First-principles data

- InAl₄SbP₄ in Cm, monoclinic: r²SCAN+SOC energy of mixing ΔE_mix (reference states: InAl₄Sb₅ and InAl₄P₅, both in space group Cm) 38.92 meV per atom